Calculated properties

crystal & theory & remark & result \\
\hline
Mo$_{2}$B(101) (CuAl2 type) with a Bi(0001) overlayer & r²SCAN+rVV10 & - & work of separation 2.13 J m⁻²; Young–Dupré contact angle 0 deg; separation between the metal and substrate slabs 1.68 angstrom \\
Zn$_{x}$Cd$_{1-x}$Te (x = 0.1875)–Hg$_{0.6875}$Cd$_{0.3125}$Se$_{0.1875}$Te$_{0.8125}$ heterointerface, coherently strained to (001)-oriented CdTe & HSE06+SOC & a layer has next to no gap & conduction band step from Zn$_{0.1875}$Cd$_{0.8125}$Te to Hg$_{0.6875}$Cd$_{0.3125}$Se$_{0.1875}$Te$_{0.8125}$ -0.999 eV; valence band step from Hg$_{0.6875}$Cd$_{0.3125}$Se$_{0.1875}$Te$_{0.8125}$ to Zn$_{0.1875}$Cd$_{0.8125}$Te -0.261 eV; calculated E$_{g}$(Zn$_{0.1875}$Cd$_{0.8125}$Te) 1.285 eV; calculated E$_{g}$(Hg$_{0.6875}$Cd$_{0.3125}$Se$_{0.1875}$Te$_{0.8125}$) 0.024 eV \\